Calculated properties

formula	system	method	remark	result
the gas-phase reaction PHMe2 → PMe2 + H	-	PBE0-D3(BJ)	-	BDE at 298 K 320.0 kJ mol⁻¹; reaction entropy ΔS_r (298 K, 1 bar) 115 J/(mol K)
hydroxylated monoclinic HfO2(001), with 7.6 bridging OH per nm², after replacing 0.9 OH per nm² by Cl	1.05 nm² cell	RPBE//r2SCAN+rVV10	-	vacuum level shift relative to the unmodified surface, referenced to the electrostatic potential deep in the slab 0.34 eV
wurtzite Al0.83Sc0.17N alloyed with Gd at 8.33% of the cation sites	0 GPa, Al36Sc8Gd4N48 quasirandom supercell, single configuration, one polar domain	r2SCAN+rVV10	not checked against measurements	elastic stiffness C11 306 GPa; elastic stiffness C12 148 GPa; elastic stiffness C13 124 GPa; elastic stiffness C33 254 GPa; elastic stiffness C44 96 GPa
Pt(111) whose terrace holds 0.9 O atoms per nm²	etch step *Pt + *O → PtO(g) (the Pt is an adatom, and takes O from the terrace), in-plane supercell area: 1.07 nm2	rev-vdW-DF2//r2SCAN+rVV10	not checked against measurements; its electronic state is in doubt; the open-shell product is less sure	overall barrier height with desorption, max(E_j − E_i) for state j after state i 3.55 eV